First-principles data

Q: What does r²SCAN give for a Ga atom (bonded to 4 O and 1 H; to 5 O without the defect; 1.77 Å from the defect) at an O vacancy holding two H (charge 0; as two H on metals; the missing O was bonded to 2 Ga and 2 Zn; nearest metals Zn at 1.7 Å, Ga at 2.0 Å, Ga at 2.2 Å, Zn at 2.4 Å and Zn at 3.5 Å) in amorphous gallium zinc oxide with an atomic Ga:Zn ratio of 2:1 (remark: such values missed their lab check; a learned potential made the glass)?
A: The quadrupole coupling C_Q of ⁷¹Ga is 22.5 MHz and the field-gradient asymmetry η is 0.64.

Task: estimate the r²SCAN result for a Ga atom (bonded to 4 O; 3.79 Å from the defect) at an O vacancy with one H 3.6 Å away (charge -1; as H on metal; the missing O was bonded to 2 In and 1 Zn; the metals nearest to the vacant site are Zn at 1.4 Å, Ga at 1.5 Å, In at 2.4 Å, Zn at 2.9 Å and Zn at 3.5 Å) in amorphous InGaZnO4 (cooled at 3 K/ps) (remark: such values missed their lab check; a learned potential made the glass; metals trap two of the electrons, and in HSE06 such forms are almost never as stable as charge +1).
Answer: quadrupole coupling C_Q of ⁷¹Ga 12.5 MHz and field-gradient asymmetry η 0.17